Computed values

r2SCAN meta-GGA run on CsBa2Zn2F9 [R3m, No. 160] finished: mean electron effective mass = 0.51 electron masses
r2SCAN meta-GGA run on ScNbSi2O8 [I-4m2, No. 119] finished: mean electron effective mass = 2.60 electron masses
r2SCAN meta-GGA run on RbTcF5 [C2/c, No. 15] finished: mean electron effective mass = 1.70 electron masses
r2SCAN meta-GGA run on NaHSe2 [P1, No. 1] finished: mean electron effective mass = 0.37 electron masses